1. triclinic Ca4Mn2Fe7O17 (space group P1, no. 1): PBE+U enthalpy of formation -2.2 eV atom⁻¹
2. rhombohedral Mg2Ni3P (space group R-3m, no. 166), +1.5% uniaxial strain along [0001]: MACE-MPA-0 (machine-learned potential) strain energy per atom 1.970 meV/atom, uniaxial tensile stress (negative in compression) 3.226 GPa
3. tetragonal Sr2HfTiO6 (space group I4/m, no. 87), -1% biaxial strain in the (001) plane: GGA-PBEsol strain energy per atom 2.662 meV/atom, average in-plane stress (σxx + σyy)/2 (tensile > 0) -3.162 GPa
4. orthorhombic Ba2CaNb3O9 (space group Cmmm, no. 65), -1% uniaxial strain along [100]: GGA-PBEsol volume per atom 13 Å3/atom
5. monoclinic MnCoAs4 (space group P2/m, no. 10), -2% biaxial strain in the (001) plane: GGA-PBEsol lattice parameter a 5.164 Å, unit-cell edge length b 2.810 Å, length of lattice vector c 6.002 Å, density 7.886 g/cm^3, average distance from each atom to its closest neighbor 2.334 Å, minimum distance from As to its nearest neighbors 2.333 Å
6. PtPdSi2 (space group P21/m), -1.5% uniaxial strain along [100]: LAK near-Fermi-level density of states (DOS, window half-width ≈ 0.2 eV) 0.218 states/eV per atom
7. trigonal W2Mo2S3Se5 (space group P3m1, no. 156), at 6 GPa: GFN1-xTB (tight binding) calculated band gap 0.8 eV
8. trigonal ZnS (space group P3m1, no. 156), -2.4% biaxial strain in the (0001) plane: r²SCAN calculated smallest direct gap 2.761 eV [observed: unstrained ZnS (zincblende, F-43m): band gap = 3.54 eV (300 K, direct)]
9. orthorhombic K2BiNbO6 (space group Pmm2, no. 25): LAK (remark: doubtful: it includes the strain energy of another functional's geometry) enthalpy of formation -2.0 eV atom⁻¹
10. trigonal CsAu3PCl (space group P3m1, no. 156): GGA-PBE direction-averaged hole mass mh (harmonic mean) 0.322 m0, G_Hill 3.31 GPa, polycrystalline Young's modulus (Hill) 8.98 GPa, elastic stiffness coefficient c11 28.98 GPa, elastic stiffness coefficient c12 11.91 GPa
11. BiGaO3 (space group C2/m), +1.6% uniaxial strain along [001]: GGA-PBE strain energy per atom 1.439 meV/atom, uniaxial tensile stress (negative in compression) 1.921 GPa
12. cubic ZrO2 (space group Fm-3m, no. 225): MACE-MPA-0 (machine-learned potential) polycrystalline longitudinal sound velocity 7.554 km s⁻¹, polycrystalline transverse sound velocity 3.707 km s⁻¹, θD from the mean sound velocity 550.1 K [observed: ZrO2 (phase not stated): longitudinal speed of sound = 7020 m/s (ceramic, sample density 5.70 g/cm3), transverse speed of sound = 3660 m/s (ceramic, sample density 5.70 g/cm3)]